According to TPSSh, K2AlGaS4 [C2] (remark: doubtful: it includes the strain energy of another functional's geometry) has a mixing energy relative to KAlS2 and KGaS2 in the C2/c structure of 1.410 meV per atom.